First-principles data

NaH2PO4·H2O (Pna21, No. 33) / r²SCAN / K_0: 35 GPa
V2MoB6 (P6/mmm) / GGA-PBE / formation energy from the elements: -0.59 eV per atom
Cs3NbIn2Sn3 (Cmcm) / r²SCAN / net spin moment: 0.00 μB per atom
Na3VO4 (P-43n) / r²SCAN / crystal density: 2.77 g/cc / energy relative to competing phases: 49 meV/atom / cohesive energy E_c: 4.70 eV per atom; vs experiment: Na3VO4 (cubic): density 2.722 g/cm³